Simulation summary

At the r²SCAN level, the (10-10) HfZrSn surface in P-62m (film 20.0 angstroms in thickness) shows a mean distance to the nearest neighbour of 2.912 Å, a distance between the film's outermost nuclei of 18.30 Å and a shortest distance between two atoms of 2.807 Å.
At the r2SCAN+D3(BJ) level, a neutral Al vacancy (site 2 of 4) in InAl2P3 in P3m1 (48-atom cell) (remark: doubtful: the moment doesn't fit the electron count, so bands are partly filled on this k-mesh) shows a net spin moment of the cell of 1.667 μB and a largest spin moment on one atom of 0.295 μB.
At the vdW-DF-C09 level, the (11-20) AgCuZn$_{2}$ surface in R-3m (film 6.9 angstroms in thickness) shows a calculated band gap of 0.0 eV.
According to r2SCAN+rVV10, the (100) Co$_{3}$PtPd$_{2}$ surface in C2/m (film 10.9 angstroms in thickness) has a work function of 4.7 eV.
At the PBEsol level, BaCa$_{3}$Ge$_{2}$ in Pmc2$_{1}$ shows a volume of 30 Å³ per atom.
At the SG4 level, the (010) surface of InAl2N3 in Cc (9.7 Å film) (remark: doubtful: it includes the strain energy of another functional's geometry) shows a surface energy of 2.0 J/m².
According to HSE06, the Ge$_{Te}$ defect in B8 magnesium telluride (1/24 substitution) has a lattice constant a of 4.174 Å, a lattice constant c of 6.887 Å, a mean distance from the doped site to its 6 nearest neighbours of 2.901 Å and a change in volume per atom of -0.428 %.
At the HSE06 level, a neutral Ar interstitial in Cs3RbAg2Bi2 in Pm (32-atom cell, from the pure elements) (remark: doubtful: it includes the strain energy of another functional's geometry) shows a formation energy of 1.0 eV.
According to r²SCAN, ScAsO4 in P21/c has a mean electron effective mass of 0.53 electron masses.
At the AM05 level, the (010) surface of Rb2TlBr3 in Immm (10.1 Å film) shows a calculated band gap of 3.9 eV.
According to r2SCAN+rVV10, Pd substituting for Rh in LaRhSn2 in R-3m (1 in 8) has a density of states within about 0.4 eV of the Fermi level of 0.470 states/eV per atom.
At the r²SCAN level, the (10-10) Sc$_{2}$GeS surface in R-3m (film 5.4 angstroms in thickness) shows a work function of 4.0 eV.
According to r2SCAN+D3(BJ)-ATM, the (001) YZr$_{5}$In$_{6}$ surface in Immm (film 20.0 angstroms in thickness) (remark: doubtful: it includes the strain energy of another functional's geometry) has a surface energy of 1.6 J/m².
At the HSE06 level, a neutral Se vacancy in VNi3Se4 in P-43m (32-atom cell) shows a density of states within about 0.4 eV of the Fermi level of 0.539 states/eV per atom.
At the N12 level, HfTaS2Te2 in P3m1 shows a density of states within about 0.4 eV of the Fermi level of 0.452 states/eV per atom.
At the r2SCAN+D3(BJ) level, a neutral Y interstitial in BaYB12 in Fm-3m (56-atom cell, from the pure elements) shows a formation energy of 4.4 eV.
At the optPBE-vdW level, Zr$_{4}$TaNb$_{3}$N$_{8}$ in Amm2 shows a density of states within about 0.4 eV of the Fermi level of 0.405 states/eV per atom.
According to BEEF-vdW, Np$_{2}$Pd$_{2}$In in P4/mbm (remark: not the ground state; doubtful: the cells may be in different spin or electronic states, so their differences needn't come from the stated change) has a density of states within about 0.4 eV of the Fermi level of 2.313 states/eV per atom and a spin polarisation near the Fermi level of 74.04 %.
According to TASK, the Hf$_{i}^{0}$ defect in RaHfS$_{3}$ in Pm (30 atoms per supercell) (remark: doubtful: the moment doesn't fit the electron count, so bands are partly filled on this k-mesh) has a net spin moment of the cell of 1.194 μB and a largest spin moment on one atom of 0.707 μB.
According to r²SCAN, the (100) surface of GdIr2Si2 in I4/mmm (8.1 Å film) (remark: not the ground state) has a net magnetic moment of 1.5 μB per atom.
According to HSE06, the V$_{Zr}^{0}$ defect in ZrWN in P4/nmm (24 atoms per supercell) has a density of states within about 0.4 eV of the Fermi level of 0.609 states/eV per atom.
At the HSE06 level, the (010) MgZnS$_{2}$ surface in Pnma (film 7.3 angstroms in thickness) (remark: doubtful: the cells may differ in a second way, such as a distortion that only some of them made, so their differences needn't come from the stated change) shows an ionization potential of 6.9 eV.
At the SevenNet-0 (machine-learned potential) level, Y$_{5}$Ir$_{4}$Ni in P4/mmm shows a volume of 20 Å³ per atom.
At the r2SCAN+D3(BJ) level, the F$_{O}$ defect in lanthanum titanium trioxide in R-3c (1/18 substitution) shows a substitution energy of 1.3 eV.
At the PBEsol level, the (001) In$_{8}$Sn surface in I4/mmm (film 10.0 angstroms in thickness) shows a work function of 3.9 eV.
At the r2SCAN+rVV10 level, Au substituting for Al in β1-Cu3Al in Fm-3m (1 in 8) shows a density of states within about 0.4 eV of the Fermi level of 0.258 states/eV per atom.
At the r2SCAN+SOC level, the V$_{Mo}^{0}$ defect (site 4 of 4) in TaMo$_{7}$ in P4/mmm (Ta-rich limit, 32-atom supercell) (remark: doubtful: it includes the strain energy of another functional's geometry) shows a formation energy of 3.3 eV.
At the rVV10 level, the (001) surface of IrNi2 in I4/mmm (10.3 Å film) (remark: doubtful: it includes the strain energy of another functional's geometry) shows a surface energy of 2.4 J/m².
At the r²SCAN level, Ba5Bi3 in P63/mcm shows a density of states within about 0.4 eV of the Fermi level of 0.390 states/eV per atom.
At the HSE06 level, Ca$_{3}$ScTi$_{2}$O$_{9}$ in P-3m1 shows a formation energy of -3.0 eV per atom.
According to r²SCAN, TaTiMoAl$_{8}$Ni in P3m1 has a density of states within about 0.4 eV of the Fermi level of 0.386 states/eV per atom and an energy of mixing from Ta2MoAl8Ni and Ti2MoAl8Ni in the P3m1 structure of -7.733 meV/atom.
According to PBEsol, the (110) RhCu$_{5}$ surface in P4/mmm (film 3.7 angstroms in thickness) has a surface energy of 2.0 J/m².